DFT results

We ran r2SCAN on monoclinic Eu2Y2Se5 (space group C2/m) and found that its formation energy is -2.25 eV/atom.
We ran r2SCAN on tetragonal ordered Ni3Ge0.5Si0.5 (space group P4/mmm) and found that its formation energy is -0.34 eV/atom.
We ran r2SCAN on cubic NiS (space group Fm-3m) and found that its formation energy is -0.45 eV/atom. In the lab, NiS (millerite, R3m) shows a formation enthalpy of -82 kJ/mol (298.15 K).
When trigonal YV5Co3 (space group P3m1) is calculated with r2SCAN, the formation energy is 0.04 eV/atom.